First-principles data

We ran DFT-HSE06 on Al3SeS2Cl3 (#31) and found that its calculated smallest valence-to-conduction band separation at the same k-point is 4.70 eV.
We ran DFT-PBE on Tb2Pd2Pb intermetallic (#127) (remark: 4f moments left out) and found that its total magnetic moment per atom is 0.00 μB/atom.
When LiGaMo2O8 (P-1) is calculated with DFT-PBEsol, the calculated smallest valence-to-conduction band separation at the same k-point is 3.44 eV.
When WMoNi2Ir2 intermetallic (#11) is calculated with DFT (LDA), the total magnetic moment per atom is 0.00 μB/atom.
When Lu4B2O9 (#14) is calculated with PBE0, the calculated bandgap energy is 7.30 eV.
We ran r2SCAN+U on Mn2BrCl3 (#4) and found that its crystallographic density Dx is 3.44 g/cm3 and its energy above the lowest-energy combination of other phases is 29 meV/atom.
When BeSiO3 (#9) is calculated with DFT-r2SCAN, the formation enthalpy is -2.92 eV atom⁻¹.
We ran DFT-r2SCAN on Sr2CoOsO6 (strontium cobalt osmium oxide) (#2) and found that its calculated smallest valence-to-conduction band separation at the same k-point is 0.46 eV.
When BaReO3 (barium rhenium oxide) (#12) (without spin polarization) is calculated with DFT-r2SCAN, the mean atomic volume is 17.2 Å³ per atom.
When Ba3TaTe5 (P-62m) is calculated with r2SCAN+rVV10, the crystallographic density Dx is 6.84 g/cm3, the energy above the lowest-energy combination of other phases is 105 meV/atom, the cohesive energy of the solid is 4.51 eV atom⁻¹ and the DOS at EF is 0.16 per eV per atom.
We ran r2SCAN+rVV10 on CsBaSb (cesium barium antimonide) (#216) and found that its total magnetic moment per atom is 0.00 μB/atom.
When GdPt intermetallic (#63) is calculated with DFT-r2SCAN, the shear modulus is 31 GPa and the elastic modulus is 85 GPa.